DFT results

HfZrTa2Te8 (P2/m), +2.4% uniaxial strain along [010], other dimensions held | DFT (LDA) | density of states within about 0.4 eV of the Fermi level 0.486 states/eV per atom
Zr2AlN3 (C2/m, #12), keeping the Zr2VN3 lattice | DFT-PBEsol | density of states within about 0.4 eV of the Fermi level 0.180 states/eV per atom
W2Mo5N7 (P-6m2, #187), -2.25% (0001) biaxial strain | DFT-PBE | density of states within about 0.4 eV of the Fermi level 0.543 states/eV per atom | energy relative to the unstrained cell 21.88 meV/atom | mean in-plane stress, positive in tension -15.60 GPa
NbMo2WSe8 (Pmm2), +0.75% biaxial strain in the (010) plane | GFN1-xTB (tight binding) | density of states within about 0.4 eV of the Fermi level 0.389 states/eV per atom | energy relative to the unstrained cell 1.141 meV/atom | mean in-plane stress, positive in tension 1.149 GPa
Sr2Pt5Cd5 (P-6m2) | PW91 | density of states within about 0.4 eV of the Fermi level 0.399 states/eV per atom
NbSi7C8 (Cm, #8) | GFN1-xTB (tight binding) | density of states within about 0.4 eV of the Fermi level 0.263 states/eV per atom
TaNb3V2C6 (C2/m), +1.6% uniaxial strain along [010], other dimensions held | DFT-PBEsol | density of states within about 0.4 eV of the Fermi level 0.433 states/eV per atom | energy relative to the unstrained cell 4.846 meV/atom | uniaxial stress, positive in tension 9.211 GPa
monoclinic CoSb2 (P21/c) | DFT-PBE | density of states within about 0.4 eV of the Fermi level 0.309 states/eV per atom | energy relative to the Pnnm structure -8.53 meV/atom